Simulation summary

Calculations on the band of the bend of CH bonded to two C and Hf (the 6th highest in wavenumber of 6 such; 6 modes per cell) at the reacting site before the step O-Hf(C5H5)2Cl* + H2O → O-Hf(C5H5)2(OH)* + HCl (earlier: HfCp2Cl2 binds at O-H and loses Cl as HCl) on low-cristobalite SiO₂(101) (single-silanol coverage: 4.9 nm⁻²) (A_cell = 1.6 nm²) with rev-vdW-DF2 (remark: not checked against measurements) yield an infrared intensity I_⊥ (per cell, field perpendicular to the surface plane) of 41 km/mol.